Simulation summary

Within r2SCAN, the neutral In vacancy (V_{In}) in InHf3N in Cmcm, orthorhombic (30-atom supercell, referenced to the pure elements) is found to have an energy of formation of 2.77 eV.
Within HSE06, a (001) slab of Pb2SeO4F2 in C2/c, monoclinic (film thickness 8.3 Å) is found to have a theoretical electronic band gap of 5.20 eV.
Ir-site Fe (Fe_{Ir}) (next to 6 Ir, 2 Ru and 5 Si) in Ir3RuSi2 in Pmc21, orthorhombic (site fraction 1/12) was studied in r²SCAN+rVV10, where its average DOS within approximately ±0.4 eV of the Fermi level equals 0.482 states/eV per atom, its spin polarisation near the Fermi level equals -0.84 %, its total spin magnetic moment of the cell equals 2.937 μB and its largest single-site spin moment (m_max) equals 2.938 μB.
A (11-20) slab of MgCN2 in R-3m, rhombohedral (film thickness 9.8 Å) was studied in HSE06, where its surface energy γ equals 0.67 J/m².
A (101) slab of Zn2CuY3 in P4/mmm, tetragonal (film thickness 9.9 Å) was studied in r2SCAN, where its average nearest-neighbor distance ⟨dNN⟩ equals 2.920 Å, its height difference between the highest and lowest nuclei in the film equals 9.060 Å and its min. internuclear distance equals 2.783 Å.
TaHfScO6 in P42nm, tetragonal was studied in PBEsol, where its θD^el equals 522.8 K.
Ru-site Pd (Pd_{Ru}) (next to 1 Ag, 7 Al, 2 Co and 4 Ru) in Al5AgCoRu3 in Cm, monoclinic (site fraction 1/9) was studied in PET-OMat-S (machine-learned potential), where its substitution energy E_sub equals -0.20 eV.
The neutral Al vacancy (V_{Al}) (site 2 of 2) in Al4Ga3As7 in Imm2, orthorhombic (28 atoms/cell) was studied in r2SCAN, where its average outward displacement of the defect's nearest neighbors equals -0.113 Å and its largest atomic shift in the host crystal equals 0.225 Å.